Simulation summary

compound & space group & theory & result \\
\hline
monoclinic CaTiGe$_{2}$O$_{7}$ & C2 & DFT (r2SCAN) & centre wavenumber of the strongest Raman band 555 cm⁻¹; percent area of the most intense Raman band 13; absolute Raman scattering efficiency of the strongest line 73 ×10⁻⁹ per cm per sr; total Raman efficiency S$_{tot}$ 550 ×10⁻⁹ per cm per sr; average ion-clamped dielectric constant 3.89 \\
Li2SeO4·H2O & P21 & DFT (r2SCAN) & centre wavenumber of the strongest Raman band 850 cm⁻¹; percent area of the most intense Raman band 30; absolute Raman scattering efficiency of the strongest line 82 ×10⁻⁹ per cm per sr; total Raman efficiency S$_{tot}$ 280 ×10⁻⁹ per cm per sr; average ion-clamped dielectric constant 2.35 \\
CdZnTeSe & I212121 & r²SCAN+rVV10 and r²SCAN & centre wavenumber of the strongest Raman band 58 cm⁻¹; percent area of the most intense Raman band 34; absolute Raman scattering efficiency of the strongest line 390 ×10⁻⁹ per cm per sr; total Raman efficiency S$_{tot}$ 1200 ×10⁻⁹ per cm per sr; average ion-clamped dielectric constant 7.19 \\
monoclinic CaSbF$_{5}$ & Cc & DFT (r2SCAN) & centre wavenumber of the strongest Raman band 427 cm⁻¹; percent area of the most intense Raman band 11; absolute Raman scattering efficiency of the strongest line 11 ×10⁻⁹ per cm per sr; total Raman efficiency S$_{tot}$ 97 ×10⁻⁹ per cm per sr; average ion-clamped dielectric constant 2.34 \\
tetragonal silver metaborate & I$\bar{4}$2d & DFT (r2SCAN) & centre wavenumber of the strongest Raman band 428 cm⁻¹; percent area of the most intense Raman band 49; absolute Raman scattering efficiency of the strongest line 45 ×10⁻⁹ per cm per sr; total Raman efficiency S$_{tot}$ 90 ×10⁻⁹ per cm per sr; average ion-clamped dielectric constant 4.31 \\
tetragonal magnesium beryllium telluride MgBeTe$_{2}$ & P$\bar{4}$m2 & r²SCAN+rVV10 and r²SCAN & centre wavenumber of the strongest Raman band 74 cm⁻¹; percent area of the most intense Raman band 31; absolute Raman scattering efficiency of the strongest line 180 ×10⁻⁹ per cm per sr; total Raman efficiency S$_{tot}$ 590 ×10⁻⁹ per cm per sr; average ion-clamped dielectric constant 5.93 \\
monoclinic Na$_{2}$MgGeO$_{4}$ & Pc & DFT (r2SCAN) & centre wavenumber of the strongest Raman band 772 cm⁻¹; percent area of the most intense Raman band 39; absolute Raman scattering efficiency of the strongest line 39 ×10⁻⁹ per cm per sr; total Raman efficiency S$_{tot}$ 100 ×10⁻⁹ per cm per sr; average ion-clamped dielectric constant 2.59 \\
Mg3ZnO4 & Cmmm & DFT (r2SCAN) & centre wavenumber of the strongest Raman band 578 cm⁻¹; percent area of the most intense Raman band 31; absolute Raman scattering efficiency of the strongest line 6.9 ×10⁻⁹ per cm per sr; total Raman efficiency S$_{tot}$ 23 ×10⁻⁹ per cm per sr; average ion-clamped dielectric constant 3.35 \\
monoclinic Mg(H$_{2}$PO$_{4}$)$_{2}$·2H$_{2}$O & P2$_{1}$/c & r²SCAN+rVV10 and r²SCAN & centre wavenumber of the strongest Raman band 3045 cm⁻¹; percent area of the most intense Raman band 18; absolute Raman scattering efficiency of the strongest line 53 ×10⁻⁹ per cm per sr; total Raman efficiency S$_{tot}$ 290 ×10⁻⁹ per cm per sr; average ion-clamped dielectric constant 2.38 \\
cubic ordered Cd$_{0.75}$Zn$_{0.25}$S & P$\bar{4}$3m & DFT (r2SCAN) & centre wavenumber of the strongest Raman band 68 cm⁻¹; percent area of the most intense Raman band 40; absolute Raman scattering efficiency of the strongest line 150 ×10⁻⁹ per cm per sr; total Raman efficiency S$_{tot}$ 370 ×10⁻⁹ per cm per sr; average ion-clamped dielectric constant 5.51 \\
orthorhombic ordered Sc$_{0.5}$Al$_{0.5}$N & Pmc2$_{1}$ & DFT (r2SCAN) & centre wavenumber of the strongest Raman band 581 cm⁻¹; percent area of the most intense Raman band 26; absolute Raman scattering efficiency of the strongest line 120 ×10⁻⁹ per cm per sr; total Raman efficiency S$_{tot}$ 460 ×10⁻⁹ per cm per sr; average ion-clamped dielectric constant 5.37 \\
wurtz-stannite Li$_{2}$CdSiS$_{4}$ & - & DFT (r2SCAN) & centre wavenumber of the strongest Raman band 254 cm⁻¹; percent area of the most intense Raman band 16; absolute Raman scattering efficiency of the strongest line 110 ×10⁻⁹ per cm per sr; total Raman efficiency S$_{tot}$ 710 ×10⁻⁹ per cm per sr; average ion-clamped dielectric constant 4.35 \\
Ga2GeS & I-42d & DFT (r2SCAN) & centre wavenumber of the strongest Raman band 193 cm⁻¹; percent area of the most intense Raman band 57; absolute Raman scattering efficiency of the strongest line 9400 ×10⁻⁹ per cm per sr; total Raman efficiency S$_{tot}$ 17000 ×10⁻⁹ per cm per sr; average ion-clamped dielectric constant 11.11 \\
tetragonal Ba$_{4}$Sb$_{2}$O & I4mm & r²SCAN+rVV10 and r²SCAN & centre wavenumber of the strongest Raman band 76 cm⁻¹; percent area of the most intense Raman band 24; absolute Raman scattering efficiency of the strongest line 790 ×10⁻⁹ per cm per sr; total Raman efficiency S$_{tot}$ 3300 ×10⁻⁹ per cm per sr; average ion-clamped dielectric constant 7.94 \\
cubic Ni-V-Al compound Ni$_{2}$VAl & Fm$\bar{3}$m & DFT (r2SCAN) & centre wavenumber of the strongest Raman band 126 cm⁻¹ \\
orthorhombic Cu$_{2}$CdSiSe$_{2}$S$_{2}$ & Fmm2 & DFT (r2SCAN) & centre wavenumber of the strongest Raman band 266 cm⁻¹; percent area of the most intense Raman band 31; absolute Raman scattering efficiency of the strongest line 2900 ×10⁻⁹ per cm per sr; total Raman efficiency S$_{tot}$ 9200 ×10⁻⁹ per cm per sr; average ion-clamped dielectric constant 7.54 \\